- elemental silicon-I, Ir_Si center, charge 0, spin 1/2, about C3v symmetry, nucleus: Si with 4 Si at 2.35 to 2.36 Å, 7.62 Å from the atom with the most spin, mean of 3 alike: r2SCAN on HSE06 geometries net spin on the atom (in its Voronoi cell) 0.009 electrons